Computed values

compound; space group; functional; result
IrPtCs2O6; P-3m1; r2SCAN; "density 6.65 g/cm³; energy above competing phases -14 meV/atom; cohesive energy 4.21 eV/atom"
RbRaTeI; F-43m; r2SCAN; energy of formation -1.78 eV per atom
V2MgO6; C2; r2SCAN; bulk modulus 8 GPa
IrAsS; Pca21; r2SCAN; net moment 0.00 μB per atom